Computed values

* NaNi4H7 (I4/mmm): Meep, on r²SCAN extinction ratio of the wire grid at 248 nm 8.1 dB, wire-grid transmission for the passed polarisation at 248 nm 57 %
* BaBi2Ta2O9 (Fmm2): Meep, on r²SCAN with the gap of HSE06 extinction ratio of the wire grid at 248 nm 4.4 dB, wire-grid transmission for the passed polarisation at 248 nm 86 %